r²SCAN predicts that monoclinic In$_{8}$Bi$_{3}$P$_{5}$ (space group C2, #5) has an average distance from Bi to its 4 nearest neighbors of 2.846 angstrom and an average distance from P to its 4 nearest neighbors of 2.618 angstrom.